First-principles data

Within one-shot HSE06 on r2SCAN+rVV10 orbitals and geometries, a free-standing (001) slab of polar orthorhombic (Pca21) ZrO2 with 6 cation layers (P ∥ c, 1×2 supercell of area 53 Å², 2 OH⁻/H⁺ adsorbate pairs on the +/− polar faces, 2 Dy on Zr sites plus 1 V_O, dopants in the first cation layer at the − face) (remark: the same calculation in r2SCAN+rVV10 missed its lab check; the doped film is only metastable with the dopants in the middle; includes a rearrangement of a face with the dopants in the middle) is found to have an E_seg of Dy from mid-film, negative = favorable of -0.189 eV per Dy.